First-principles data

formula  symmetry  case  functional  result
Cs2PbF6  P-3m1  at 6 GPa  LDA  calculated E_g^dir 3.884 eV
NbRuMo₂  F4̄3m, No. 216  -  PET-OMAD-S (machine-learned potential)  bulk modulus 249 GPa